[DFT (PBEsol)] Ga₅BAs₆ (space group P3m1, no. 156), -3% biaxial strain parallel to (10-10): volume = 21 Å³ per atom
[DFT (PBEsol)] Fe₂CoNi (space group P-6m2, no. 187), +2% biaxial strain parallel to (11-20): magnetic moment = 1.7 μB per atom